Simulation summary

* ZrRhAs in P-62m: r²SCAN K0 182 GPa
* ordered Hf0.5Ti1.5Al in P-3m1, #164: PET-MAD-S 1.6 (machine-learned potential) K0 116 GPa
* SrCuO2 in Cmmm, #65: SevenNet-0 (machine-learned potential) K0 109 GPa
* ordered LiBa0.5Sr0.5P in C2/m, #12: r²SCAN K0 44 GPa
* Sr8Ag in I4/mmm, #139: GGA-PBEsol K0 13 GPa
* ordered Ga0.5Al0.5Sb0.5P0.5 in Pm, #6: SevenNet-0 (machine-learned potential) K0 60 GPa
* YLu3S4Te2 in C2, #5: r²SCAN K0 52 GPa
* InO in I4/mmm: BLYP K0 72 GPa
* Ti5VIr6 in Immm, #71: PET-OMat-S (machine-learned potential) K0 223 GPa
* LiFeHf2O6 in R3: GGA-PBEsol K0 139 GPa
* Co4Pd3Pt2Ni4 in Cm: EAM (force field) K0 188 GPa
* TiP2O6F2 in P-3, #147: SevenNet-l3i5+D3(BJ) (machine-learned potential) K0 23 GPa